Computed values

When ethanol adsorbed on bare (110) face of molybdenum (surface cell area 1.12 nm²) is calculated with rev-vdW-DF2//r²SCAN+rVV10 (remark: this method missed its lab check on desorption), the molecular adsorption energy (negative if bound) is -0.93 eV.

When butanal adsorbed on amorphous WO3 with an OH density of 4.1 nm⁻², as a model of native W oxide (surface cell area 1.46 nm²) is calculated with ωB97M-V//r²SCAN+rVV10 (remark: not checked against measurements; one patch of a glass that a learned potential made), the molecular adsorption energy (negative if bound) is -1.06 eV.

We ran rev-vdW-DF2//r²SCAN+rVV10 on (1-ethyl-1,4-cyclohexadiene)(ethylbenzene)ruthenium adsorbed on a full inhibitor layer of pyridine (bound by pyridine → pyridine*; 2.5 per nm²) on bare (0001) face of ruthenium (surface cell area 1.57 nm²) (remark: not checked against measurements) and found that its molecular adsorption energy (negative if bound) is -0.91 eV.

We ran r²SCAN+rVV10 on trichloro(cyclopentadienyl)hafnium adsorbed on a full inhibitor layer of acetylacetone (enol) (bound by Hacac → C5H7O2* + ½ H2; 2.7 per nm²), less one molecule per cell, on bare (111) face of copper (surface cell area 1.48 nm²) (remark: not checked against measurements; the inhibitors move aside, over an unknown barrier) and found that its molecular adsorption energy (negative if bound) is -1.12 eV.

We ran ωB97M-V//r²SCAN+rVV10 on RuO4 adsorbed on α-cristobalite SiO2(101) with 4.9 single silanols per nm² (1.63 nm² cell) (remark: not checked against measurements) and found that its molecular adsorption energy (negative if bound) is -0.42 eV.

When butanal adsorbed on bare (0001) face of cobalt (surface cell area 0.84 nm²) is calculated with r²SCAN+rVV10, the molecular adsorption energy (negative if bound) is -1.34 eV.

We ran rev-vdW-DF2//r²SCAN+rVV10 on tricarbonyl(trimethylenemethane)ruthenium adsorbed on a full inhibitor layer of 3-hexyne (bound by hexyne → C6H9* + H*; 2.6 per nm²) on bare C54 TiSi2(001) surface (surface cell area 1.57 nm²) (remark: not checked against measurements; the slab has a lower form) and found that its molecular adsorption energy (negative if bound) is -0.32 eV.

We ran rev-vdW-DF2//r²SCAN+rVV10 on H2O adsorbed on a full inhibitor layer of butylphosphonic acid (bound by BuPO3H2 + OH* → PC4H10O3* + H2O; 4.7 per nm²) on non-crystalline Ta2O5 with 4.7 surface OH groups per square nanometer (surface cell area 1.27 nm²) (remark: r2SCAN+rVV10 missed its lab check on layers' densities and losses; one patch of a glass that a learned potential made; the reference surface relaxed to a lower form; the slab has a lower form) and found that its molecular adsorption energy (negative if bound) is -0.56 eV.

When MoCl5 adsorbed on a full inhibitor layer of butyl(dimethylamino)dimethylsilane (bound by SiMe2(nBu)(NMe2) + H* → SiC6H15* + C2H7N; 2.7 per nm²), less one molecule per cell, on non-crystalline Al2O3 with 7.2 surface OH groups per square nanometer (surface cell area 1.11 nm²) is calculated with HSE06-D3(BJ)//r²SCAN+rVV10 (remark: not checked against measurements; one patch of a glass that a learned potential made; the reference layer relaxed to a lower form; the slab has a lower form), the molecular adsorption energy (negative if bound) is -1.32 eV.

We ran rev-vdW-DF2//r²SCAN+rVV10 on tetrakis(dimethylamido)hafnium adsorbed on a full inhibitor layer of trichloro(propyl)silane (bound by Si(nPr)Cl3 → SiC3H7* + 3 Cl*; 1.3 per nm²) on bare (110) face of tungsten (surface cell area 1.48 nm²) (remark: not checked against measurements; the inhibitors move aside, over an unknown barrier) and found that its molecular adsorption energy (negative if bound) is -1.16 eV.

We ran optB88-vdW//r²SCAN+rVV10 on MoO2Cl2 adsorbed on a full inhibitor layer of aniline (bound by aniline → aniline*; 1.8 per nm²), less one molecule per cell, on bare (111) face of platinum (surface cell area 1.67 nm²) (remark: not checked against measurements) and found that its molecular adsorption energy (negative if bound) is -1.75 eV.

When MoOF4 adsorbed on Si(100)-2×1:H, with a single H on every dimer atom (surface cell area 1.18 nm²) is calculated with rev-vdW-DF2//r²SCAN+rVV10 (remark: not checked against measurements; an electron probably moves on adsorption), the molecular adsorption energy (negative if bound) is -0.40 eV.

We ran optB88-vdW//r²SCAN+rVV10 on MoO2Cl2 adsorbed on a full inhibitor layer of butylamine (bound by BuNH2 → C4H11N*; 1.7 per nm²) on amorphous Si3N4, surface groups: 4.3 NH2/nm² + 4.3 NH/nm² (surface cell area 1.16 nm²) (remark: not checked against measurements; one patch of a glass that a learned potential made; the slab has a lower form) and found that its molecular adsorption energy (negative if bound) is -1.85 eV.

When RuO4 adsorbed on bare TiN(100) slab (surface cell area 1.16 nm²) is calculated with rev-vdW-DF2//r²SCAN+rVV10 (remark: not checked against measurements; the adsorbed molecule has a nearly broken bond), the molecular adsorption energy (negative if bound) is -7.29 eV.

When tricarbonyl(trimethylenemethane)ruthenium adsorbed on a full inhibitor layer of (dimethylamino)trimethylsilane (bound by SiMe3(NMe2) + H* → SiC3H9* + C2H7N; 2.5 per nm²) on non-crystalline HfO2 with 6.7 surface OH groups per square nanometer (surface cell area 1.19 nm²) is calculated with HSE06-D3(BJ)//r²SCAN+rVV10 (remark: not checked against measurements; one patch of a glass that a learned potential made), the molecular adsorption energy (negative if bound) is -0.77 eV.

When TiCl4 adsorbed on a full inhibitor layer of aniline (bound by aniline + OH* → C6H6N* + H2O; 2.7 per nm²), less one molecule per cell, on non-crystalline TiO2 with 4.1 surface OH groups per square nanometer (surface cell area 1.46 nm²) is calculated with HSE06-D3(BJ)//r²SCAN+rVV10 (remark: not checked against measurements; one patch of a glass that a learned potential made), the molecular adsorption energy (negative if bound) is -2.31 eV.

When MoCl5 adsorbed on a full inhibitor layer of aniline (bound by aniline + OH* → C6H6N* + H2O; 2.3 per nm²), less one molecule per cell, on hydroxylated (-111) surface of monoclinic ZrO2, with 4.5 bridging OH groups per nm² (surface cell area 1.33 nm²) is calculated with r²SCAN+rVV10 (remark: not checked against measurements; includes a rearrangement of the surface), the molecular adsorption energy (negative if bound) is -2.70 eV.

We ran optB88-vdW//r²SCAN+rVV10 on bis(ethylcyclopentadienyl)ruthenium adsorbed on a full inhibitor layer of acetic acid (bound by AcOH + OH* → C2H3O2* + H2O; 5.6 per nm²), less one molecule per cell, on Cu2O(100) with a bridging OH density of 5.6 nm⁻², as a model of the native oxide on Cu (surface cell area 1.43 nm²) (remark: not checked against measurements) and found that its molecular adsorption energy (negative if bound) is -0.93 eV.

We ran rev-vdW-DF2//r²SCAN+rVV10 on HfCl4 adsorbed on a full inhibitor layer of aniline (bound by aniline → C6H6N* + ½ H2; 4.3 per nm²) on bare NiAl(110) slab (surface cell area 0.92 nm²) (remark: not checked against measurements) and found that its molecular adsorption energy (negative if bound) is -0.31 eV.

We ran optB88-vdW//r²SCAN+rVV10 on MoO2Cl2 adsorbed on non-crystalline InGaZnO4 with 6.9 surface OH groups per square nanometer (surface cell area 1.16 nm²) (remark: not checked against measurements; one patch of a glass that a learned potential made; the adsorbed molecule has a nearly broken bond; the slab has a lower form) and found that its molecular adsorption energy (negative if bound) is -1.85 eV.